PET-OMat-S (machine-learned potential) predicts that Co₃PtCu₄ [P2/m, no. 10] ((001) in-plane biaxial strain of +0.8%) has a strain energy of 0.669 meV per atom and a direction-averaged in-plane stress σip (positive for tension) of 1.088 GPa.

PET-MAD-S 1.6 (machine-learned potential) gives ordered Ga₀.₆₂₅Al₀.₃₇₅As [R3m, no. 160] (-1% uniaxial deformation along [11-20]) a strain energy of 0.774 meV per atom and a longitudinal stress in uniaxial tension (+) or compression (−) of -1.082 GPa.